DFT results

| compound | space group | system | theory | remark | result |
|---|---|---|---|---|---|
| Pd5In3 | Pbam | - | PBE | - | density of states within about 0.4 eV of the Fermi level 0.345 states/eV per atom |
| C1 N2 Nb1 W2 | P3m1 | at 8 GPa | LAK | - | density of states within about 0.4 eV of the Fermi level 0.497 states/eV per atom |
| Li4MoFe3P4 | Amm2 | -2% biaxial strain in the (100) plane | PBE | - | density of states within about 0.4 eV of the Fermi level 0.496 states/eV per atom; spin polarisation near the Fermi level -30.76 %; largest spin moment on one atom 1.374 μB; energy relative to the unstrained cell 5.245 meV/atom; mean in-plane stress, positive in tension -2.987 GPa |
| ordered W0.5Mo0.5Te2 | P21/m | - | LDA | - | density of states within about 0.4 eV of the Fermi level 0.340 states/eV per atom |
| Re1 S2 Sn1 Te2 | Imm2 | - | PBEsol | - | density of states within about 0.4 eV of the Fermi level 0.403 states/eV per atom |
| Te3 V2 | P-31c | - | PBEsol | - | density of states within about 0.4 eV of the Fermi level 0.957 states/eV per atom; spin polarisation near the Fermi level 60.54 %; largest spin moment on one atom 1.886 μB |
| Al7 Nb3 Ru2 | Fmmm | -1.5% biaxial strain in the (100) plane, other dimensions held | LDA+SOC | - | density of states within about 0.4 eV of the Fermi level 0.689 states/eV per atom |
| Ge13 Pb3 | P3m1 | - | LAK | - | density of states within about 0.4 eV of the Fermi level 0.127 states/eV per atom |
| Au1 Co1 Se4 | P21/c | - | SCAN | - | density of states within about 0.4 eV of the Fermi level 0.473 states/eV per atom |
| Nb1 S8 W3 | P-6m2 | - | optB88-vdW | doubtful | density of states within about 0.4 eV of the Fermi level 0.189 states/eV per atom |
| Pt1 Si2 Ti1 | Pmmm | -1.2% uniaxial strain along [010] | PBE | - | density of states within about 0.4 eV of the Fermi level 0.556 states/eV per atom |
| P6 Ta5 | P63/mcm | - | vdW-DF-C09 | - | density of states within about 0.4 eV of the Fermi level 0.394 states/eV per atom |
| Nb1 Si8 W3 | Immm | - | PW91 | doubtful: the average over energy may be far from the value at the Fermi level itself, and can even change the other way | density of states within about 0.4 eV of the Fermi level 0.234 states/eV per atom |
| AgCuMn2As2 | Pm | +1.5% uniaxial strain along [100], other dimensions held | LDA | - | density of states within about 0.4 eV of the Fermi level 0.426 states/eV per atom; largest spin moment on one atom 3.814 μB |
| C3 Ge3 Hf1 Si5 | P3m1 | - | PBEsol | doubtful | density of states within about 0.4 eV of the Fermi level 0.320 states/eV per atom |
| Al1 Ga5 N4 P2 | P3m1 | - | r2SCAN | - | density of states within about 0.4 eV of the Fermi level 0.053 states/eV per atom |
| Mg2 O4 Ru1 | Cmce | - | PBE | doubtful: the run may have ended in a false, metastable or unconverged electronic or spin state | density of states within about 0.4 eV of the Fermi level 0.729 states/eV per atom; largest spin moment on one atom 0.010 μB |
| S3 Se4 Sn4 Te1 | P3m1 | +3% uniaxial strain along [0001] | r²SCAN+D3(BJ) | - | density of states within about 0.4 eV of the Fermi level 0.118 states/eV per atom; energy relative to the unstrained cell 1.575 meV/atom; uniaxial stress, positive in tension 0.671 GPa |
| Nb1 S1 Se3 Ta1 | P3m1 | +3% biaxial strain in the (0001) plane, other dimensions held | PBE+rVV10L | doubtful | density of states within about 0.4 eV of the Fermi level 0.701 states/eV per atom |
| ordered Zr0.5Ti0.5As | P-6m2 | P-6m2 order with 9% unlike pairs | PBEsol | - | density of states within about 0.4 eV of the Fermi level 0.434 states/eV per atom; energy relative to the P-6m2 order with 27% unlike pairs 4.619 meV/atom |
| KYAg10 | P6/mmm | +0.8% uniaxial strain along [1-100] | vdW-DF | - | density of states within about 0.4 eV of the Fermi level 0.414 states/eV per atom |
| Ag1 In1 O1 | Cmme | - | PBEsol | - | density of states within about 0.4 eV of the Fermi level 0.134 states/eV per atom |
| As3 In6 P2 Sb1 | P3m1 | - | SCAN | - | density of states within about 0.4 eV of the Fermi level 0.425 states/eV per atom |
| Mg14 Na1 Nb1 | P-6m2 | +3% biaxial strain in the (11-20) plane | PBE | - | density of states within about 0.4 eV of the Fermi level 0.562 states/eV per atom |